| formula | symmetry | system | theory | remark | result | expt. |
|---|---|---|---|---|---|---|
| CoBe$_{2}$ | Cmmm, #65 | - | r2SCAN meta-GGA | - | formation energy -0.19 eV/atom | - |
| KTiTaO$_{5}$ | Pnma, #62 | pair: Ta Ti | a learned potential | - | cost of the cheapest exchange of two atoms by a learned potential, in cells that it relaxed and DFT didn't 0.15 eV; height of the lowest other order in the smallest cells, or in any if it lies clearly below the crystal, by a learned potential, in cells that it relaxed and DFT didn't 6 meV per atom | - |
| Zn$_{15}$GeTe$_{16}$ | I-43m, #217 | - | r2SCAN+rVV10 | - | formation energy -0.47 eV/atom | - |
| alpha-WB(110) surface | I4$_{1}$/amd, #141 | - | DFT (PBEsol) | - | work function 4.83 eV | - |
| ScAlO$_{3}$ | P6$_{3}$/mmc, #194 | - | HSE06 hybrid DFT | - | calculated band gap 5.97 eV | - |
| Ba$_{6}$Mg$_{7}$F$_{26}$(123) surface | Immm, #71 | - | r2SCAN+rVV10 | - | surface energy 0.73 J/m2 | - |
| SrLaAlO$_{4}$ | I4mm, #107 | - | r2SCAN meta-GGA | - | density 5.94 g/cm³; energy above competing phases 5 meV/atom; cohesive energy 6.40 eV/atom | SrLaAlO4 (tetragonal, I4/mmm): density 5.93 g/cm³ |
| TiSb$_{2}$(001) surface | C2/m, #12 | - | r2SCAN+rVV10 | - | surface energy 0.41 J/m2 | - |
| Cu$_{2}$Sc$_{2}$O$_{5}$ | Pna2$_{1}$, #33 | - | r2SCAN+U+rVV10 | - | formation energy -2.53 eV/atom | - |
| MgZrRh$_{2}$ | P4/mmm, #123 | - | r2SCAN meta-GGA | - | shear modulus 62 GPa; Young's modulus 163 GPa | - |
| MnW3O12 | P-1 | - | r2SCAN+U | - | density 6.51 g/cm³; energy above competing phases 168 meV/atom | - |
| K$_{2}$Au$_{3}$Te$_{3}$ | Fdd2, #43 | - | r2SCAN meta-GGA | - | density 6.60 g/cm³; energy above competing phases 119 meV/atom; cohesive energy 2.83 eV/atom; states at Fermi level 0.42 per eV per atom | - |
| Na$_{7}$Pr$_{16}$MnRu$_{7}$SiO$_{48}$ | P-1, #2 | - | r2SCAN+U | - | density 6.42 g/cm³; energy above competing phases 35 meV/atom | - |
| Zr$_{4}$CN(100) surface | I4$_{1}$md, #109 | - | r2SCAN meta-GGA | - | surface energy 2.14 J/m2 | - |
| Y3PON4 | I4/mcm | (100) surface | r2SCAN meta-GGA | - | surface energy 1.90 J/m2 | - |
| Pt$_{2}$GeSi(001) surface | P2$_{1}$/m, #11 | slab: large | RPBE | - | adsorption energy of H by RPBE 0.02 eV; adsorption energy of CO by RPBE -0.60 eV; adsorption energy of H less that of CO by RPBE 0.62 eV | - |
| WO3 | P21/c | - | r2SCAN+U+rVV10 | - | bulk modulus 53 GPa | - |
| Hg$_{2}$GeTe$_{2}$Se$_{2}$(011) surface | C2, #5 | - | r2SCAN+rVV10 | - | surface energy 0.39 J/m2 | - |
| Hf5Re24 | I-43m | - | r2SCAN meta-GGA | - | shear modulus 108 GPa; Young's modulus 291 GPa | - |
| Zn$_{3}$In$_{2}$Ge$_{3}$Te$_{9}$ | P3m1, #156 | - | r2SCAN+rVV10 | - | density 6.21 g/cm³; cohesive energy 2.89 eV/atom; states at Fermi level 0.31 per eV per atom | - |
| KPt2Ge5 | I4/mcm | - | r2SCAN meta-GGA | - | formation energy -0.06 eV/atom | - |
| Ta$_{2}$Ni$_{4}$Ir$_{3}$Al$_{6}$ | R-3m, #166 | spin polarization neglected | r2SCAN meta-GGA | - | density 10.47 g/cm³; cohesive energy 5.82 eV/atom; states at Fermi level 0.352 per eV per atom | - |
| RaTe3O9 | P21/m | - | HSE06 hybrid DFT | - | net magnetic moment 0.00 μB/atom | - |
| NaSr$_{6}$O$_{6}$(O$_{2}$) | Cm, #8 | - | r2SCAN meta-GGA | with most of the surface rearranged | share of the equilibrium shape on its main form of face 51 %; elongation of the equilibrium shape 1 | - |